Calculated properties

BaMnPF (#129) was studied in r2SCAN meta-GGA, where its magnitude of e²qQ/h at the Mn site equals 23.4 MHz, its highest zero-field quadrupole resonance frequency of the Mn nuclei equals 7.02 MHz, its principal EFG component V<sub>zz</sub> at the P site equals -1.15 ×10²¹ V/m², its EFG asymmetry parameter η at the P site equals 0.00, its principal EFG component V<sub>zz</sub> at the F site equals 1.23 ×10²¹ V/m² and its EFG asymmetry parameter η at the F site equals 0.00.

Within r2SCAN meta-GGA, YCu4Si2 (Cmmm) is found to have a color coordinate L* of 74, an a* of 4, a b* coordinate in CIELAB colour space of 2 and a CIELAB chroma C* of 5.

Within r2SCAN meta-GGA, CaMnOS (#62) is found to have a max. atomic-sphere spin moment m<sub>s</sub> of 3.73 Bohr magnetons and an altermagnetic stabilisation energy, min E<sub>other</sub> − min E<sub>AM</sub> of -57 meV per magnetic atom.

Within r²SCAN+rVV10, C4H10Cl2FeN2 (C2/c) is found to have an electron density-of-states effective mass of 5.3 m_e, a CB effective density of states at 300 K of 3e+20 per cm³, a CB1–CB2 separation within the CBM spin channel of 0.00 eV, an exchange splitting between the conduction band minima of the two spin channels of 1.94 eV, a hole effective mass m<sub>p</sub>* of 13 m_e and a DOS effective mass m*<sub>DOS</sub> (holes) of 8.5 m_e.

LaNi<sub>4</sub>Ga (#65) was studied in r2SCAN meta-GGA, where its Ni–Ga nearest-neighbor distance equals 2.48 Å, its distance between nearest nickel atoms equals 2.48 Å and its La–Ni nearest-neighbor distance equals 2.80 Å.

Within r2SCAN meta-GGA, SrAgZn<sub>2</sub>Ge (#44) is found to have an average interband ε₂ between 800 and 2500 nm of 16.

Within r²SCAN shifted to the HSE06 gap, CaAlH<sub>5</sub> (#14) is found to have a photon energy at which the direct absorption coefficient reaches 1 μm⁻¹ of 4.40 eV, a calculated absorption onset relative to the band gap of 0.77 eV, a photon energy at which the direct absorption coefficient reaches 10 μm⁻¹ of 4.90 eV, an absorption coefficient at 589 nm from direct transitions of 0.00 per μm and an ideal solar cell efficiency for a 0.5 μm thick absorber with direct absorption only of 0.0 %.

Within r2SCAN meta-GGA, Zr<sub>4</sub>MoPd<sub>3</sub> (#123) is found to have a mean Bader charge on zirconium atoms of 1.40 e, a mean Bader charge on molybdenum atoms of -1.19 e and a mean Bader charge on palladium atoms of -1.47 e.

BaCu<sub>7</sub>Zn<sub>5</sub> (#44) was studied in r2SCAN meta-GGA, where its R(450 nm) equals 59 %, its R(550 nm) equals 69 %, its R(633 nm) equals 76 % and its R(650 nm) equals 76 %.

Within r²SCAN shifted to the HSE06 gap + spin-orbit coupling, KPbGaF6 (P312) is found to have a long-wavelength limit of the optical refractive index n<sub>∞</sub> of 1.52, an electronic contribution to the dielectric constant of 2.32, a refractive index at 589 nm of 1.54, an optical birefringence (λ → ∞) of 0.044, a birefringence at 589 nm of 0.045 and a ν<sub>d</sub> of 41.

Within r2SCAN meta-GGA, CoCrS<sub>3</sub> (#11) is found to have a second-order elastic constant C<sub>44</sub> of 54.5 GPa, a second-order elastic constant C<sub>55</sub> of 36.0 GPa, a second-order elastic constant C<sub>66</sub> of 55.5 GPa, a second-order elastic constant C<sub>15</sub> of 5.8 GPa, a second-order elastic constant C<sub>25</sub> of 9.7 GPa and a second-order elastic constant C<sub>35</sub> of 24.7 GPa.

Within r2SCAN meta-GGA, Y3RhIr2Zn2In (Amm2) is found to have an intraband plasma frequency of 3.41 eV, an RMS Fermi velocity of 3.84 ×10⁵ m/s, a λ × ρ<sub>0</sub> of 17.7 ×10⁻¹⁶ Ω m², a minimum unscreened plasma frequency of 3.12 eV, a largest principal plasma frequency of 3.60 eV and a best-axis ρλ of 14.6 ×10⁻¹⁶ Ω m².

Within r2SCAN meta-GGA, ZrWIr6 (P-6m2) is found to have an interband part of Im ε(ω) at a photon energy of 3 eV of 29 and an interband part of Im ε(ω) at a photon energy of 5 eV of 17.

Within r2SCAN meta-GGA, Ca<sub>3</sub>RhAg<sub>2</sub> (#65) is found to have a R(450 nm) of 59 %, a R(550 nm) of 66 %, a R(633 nm) of 70 % and a R(650 nm) of 71 %.

Within r2SCAN meta-GGA, Pd<sub>3</sub>PtB (#74) is found to have a Pd–B nearest-neighbor distance of 2.07 Å and a Pt–B nearest-neighbor distance of 2.08 Å.

Ca<sub>4</sub>AlGe<sub>3</sub> (#25) was studied in r2SCAN meta-GGA, where its incompressibility equals 48 GPa.